WNi3Mg2 (space group P4/mmm, No. 123)
functional: PBEsol
lowest optical phonon at the zone centre (negative if imaginary): 93.81 cm⁻¹

HfTiZn (space group P4/nmm, No. 129)
functional: MACE-MPA-0 (machine-learned potential)
lowest optical phonon at the zone centre (negative if imaginary): 79.82 cm⁻¹

Pb4CdSe2Te3 (space group R3m, No. 160)
functional: PBEsol
lowest optical phonon at the zone centre (negative if imaginary): 32.85 cm⁻¹
mean lattice thermal conductivity at 300 K: 0.981 W/(m K)
mean lattice thermal conductivity at 300 K with a single isotope of each element: 0.982 W/(m K)

CsCl-type RhIn (space group Pm-3m), +1.6% biaxial strain in the (110) plane
functional: LDA
lowest optical phonon at the zone centre (negative if imaginary): 158.7 cm⁻¹

ordered In0.75Al0.25P (space group I-42m, No. 121), (100) biaxial strain, ε∥ = -2.4%, ε⊥ = 0
functional: PBEsol
lowest optical phonon at the zone centre (negative if imaginary): 64.68 cm⁻¹
mean electronic relative permittivity: 9.945
long-wavelength refractive index (mean over directions): 3.154

ordered Ge0.375Si0.625 (space group R3m, No. 160), uniaxial ε_[0001] = +1.6%, ε⊥ = 0
functional: PET-OMAD-S (machine-learned potential)
lowest optical phonon at the zone centre (negative if imaginary): 56.16 cm⁻¹

MnAs2 (space group Pnnm, No. 58)
functional: PBEsol
lowest optical phonon at the zone centre (negative if imaginary): 104.3 cm⁻¹

Zr2Cd (space group I4/mmm, No. 139)
functional: SG4
lowest optical phonon at the zone centre (negative if imaginary): 102.1 cm⁻¹

ZnSe (space group R3m), +2% biaxial strain in the (0001) plane
functional: Stillinger-Weber (force field)
lowest optical phonon at the zone centre (negative if imaginary): 49.89 cm⁻¹

Rb3HCl2 (space group P-3m1, No. 164)
functional: r2SCAN
lowest optical phonon at the zone centre (negative if imaginary): 47.11 cm⁻¹
mean electronic relative permittivity: 2.350
long-wavelength refractive index (mean over directions): 1.533
birefringence (extraordinary less ordinary index): 0.000

alpha-mercury sulfide
functional: r2SCAN+D3(BJ)
lowest optical phonon at the zone centre (negative if imaginary): 35.79 cm⁻¹

SnSTe (space group I212121), -3% uniaxial strain along [100]
functional: SevenNet-l3i5+D3(BJ) (machine-learned potential)
remark: doubtful: it relaxed to a cell whose proportions differ from the given one's by over 8%
lowest optical phonon at the zone centre (negative if imaginary): 11.07 cm⁻¹

Ni3Sn4 (space group C2/m)
functional: HSE06
lowest optical phonon at the zone centre (negative if imaginary): 98.69 cm⁻¹

F (space group Cmce), at 2 GPa
functional: PBEsol+D3(BJ)
lowest optical phonon at the zone centre (negative if imaginary): 91.41 cm⁻¹

Li2AlGaI8 (space group C2), +1.5% uniaxial strain along [001], other dimensions held
functional: PBEsol
lowest optical phonon at the zone centre (negative if imaginary): 21.50 cm⁻¹
mean electronic relative permittivity: 3.737
long-wavelength refractive index (mean over directions): 1.933

Mg2CdHgZnTe5 (space group Cm, No. 8)
functional: SevenNet-l3i5 (machine-learned potential)
lowest optical phonon at the zone centre (negative if imaginary): 24.25 cm⁻¹

Ge3Si6C (space group Cm, No. 8), -1.5% uniaxial deformation along [001]
functional: MACE-MPA-0 (machine-learned potential)
lowest optical phonon at the zone centre (negative if imaginary): 96.18 cm⁻¹

GeAs4STe6 (space group P-3m1), on the lattice of GeSb4STe6
functional: rVV10
lowest optical phonon at the zone centre (negative if imaginary): -107.7 cm⁻¹

GeNb3C3Sn (space group Pmm2, No. 25)
functional: rVV10
lowest optical phonon at the zone centre (negative if imaginary): 34.71 cm⁻¹

L10 TaIr, uniaxial ε_[100] = +1.5%, ε⊥ = 0
functional: PBEsol
lowest optical phonon at the zone centre (negative if imaginary): 120.7 cm⁻¹

PH4Br (space group P4/nmm), +3% shear strain between [100] and [001]
functional: HSE06+D3
lowest optical phonon at the zone centre (negative if imaginary): 61.93 cm⁻¹

SrLaAuGa (space group F-43m, No. 216), cell parameters taken from CaLaAuGa
functional: HSE06
lowest optical phonon at the zone centre (negative if imaginary): 63.57 cm⁻¹

SrMn2Sb2 (space group P-3m1)
functional: PET-OMat-S (machine-learned potential)
remark: not the ground state; doubtful: it relaxed to a cell whose proportions differ from the given one's by over 8%
lowest optical phonon at the zone centre (negative if imaginary): 54.30 cm⁻¹

BeHgGeS4 (space group I-4, No. 82), cell parameters taken from BeHgGeSe4
functional: SevenNet-0 (machine-learned potential)
lowest optical phonon at the zone centre (negative if imaginary): 44.97 cm⁻¹